Calculated properties

PtPdTe4 (P2_1/c) | GGA-PBEsol (remark: without LO-TO splitting) | ω_max(Γ): 162 cm⁻¹
YNbO4 (P2_1) | GGA-PBEsol (remark: without LO-TO splitting) | ω_max(Γ): 757 cm⁻¹ [experiment: YNbO4 (M fergusonite (monoclinic), C2/c): highest zone-centre phonon = 832 cm⁻¹ (Raman-active modes only, Raman spectroscopy)]
HfZrSiGe (Pmn2_1) | PET-MAD-S 1.6 (machine-learned potential) (remark: without LO-TO splitting) | ω_max(Γ): 336 cm⁻¹
SrCoNiAs2 (I-4m2) | SevenNet-l3i5 (machine-learned potential) (remark: without LO-TO splitting) | ω_max(Γ): 210 cm⁻¹
InAlO3 (C2/m) | GGA-PBEsol (remark: without LO-TO splitting) | ω_max(Γ): 779 cm⁻¹
AuCuSn2 (P-3m1) | PET-MAD-S 1.6 (machine-learned potential) (remark: without LO-TO splitting) | ω_max(Γ): 204 cm⁻¹
BeSnAs2 (R3m) | BLYP+D3(BJ) (remark: doubtful; without LO-TO splitting) | ω_max(Γ): 761 cm⁻¹
Ta2NbN3 (Ima2) | MACE-MPA-0 (machine-learned potential) (remark: without LO-TO splitting) | ω_max(Γ): 554 cm⁻¹
PtPd5Si3 (Amm2) | GGA-PBE (remark: without LO-TO splitting) | ω_max(Γ): 361 cm⁻¹
TiSnSe4 (P2/m) | LDA (remark: without LO-TO splitting) | ω_max(Γ): 271 cm⁻¹
Ga5AsSb4 (I-4m2) | PET-MAD-S 1.6 (machine-learned potential) (remark: without LO-TO splitting) | ω_max(Γ): 247 cm⁻¹
BaSrF2I2 (P2_1/m) | GGA-PBEsol (remark: without LO-TO splitting) | ω_max(Γ): 347 cm⁻¹
VAlBi (P3_112) | SevenNet-0 (machine-learned potential) (remark: without LO-TO splitting) | ω_max(Γ): 244 cm⁻¹
MgHgZn2S4 (P3m1) | GGA-PBEsol (remark: without LO-TO splitting) | ω_max(Γ): 381 cm⁻¹
PdNi2 (P-3m1) | SevenNet-l3i5 (machine-learned potential) (remark: without LO-TO splitting) | ω_max(Γ): 279 cm⁻¹
In2GaAl2Sb5 (Imm2) | GGA-PBE (remark: without LO-TO splitting) | ω_max(Γ): 298 cm⁻¹
La3ScGe3 (P-6m2) | r²SCAN (remark: without LO-TO splitting) | ω_max(Γ): 249 cm⁻¹
CaHfIrZn (F-43m) | PET-MAD-S 1.6 (machine-learned potential) (remark: without LO-TO splitting) | ω_max(Γ): 256 cm⁻¹
CdHgSSe (P3m1) | LDA (remark: without LO-TO splitting) | ω_max(Γ): 261 cm⁻¹
VMnB2 (Amm2) | MACE-MPA-0 (machine-learned potential) (remark: without LO-TO splitting) | ω_max(Γ): 704 cm⁻¹
Hf2TiC3 (P-3m1) | GGA-PBEsol (remark: without LO-TO splitting) | ω_max(Γ): 687 cm⁻¹
CdZnBr4 (C2/m) | PBE+D3(BJ) (remark: without LO-TO splitting) | ω_max(Γ): 176 cm⁻¹
In4P3As (Cm) | GGA-PBEsol (remark: without LO-TO splitting) | ω_max(Γ): 321 cm⁻¹
Ni2GeSi (Pmm2) | GGA-PBE (remark: without LO-TO splitting) | ω_max(Γ): 348 cm⁻¹